MgCo2O3 (Cmc21) by CHGNet 0.3.0 (machine-learned potential) (remark: without LO-TO splitting) -> ω_max(Γ) 379 cm^-1
CoO2, two-dimensional (2D) nanosheet by PBEsol -> electron work function 7.6 eV
As (Cmce), at 2 GPa by LDA -> N(E) within ~0.2 eV of EF 0.126 states/eV per atom
HfTiNi2Si4 (Pm) by PBE -> N(E) within ~0.2 eV of EF 0.575 states/eV per atom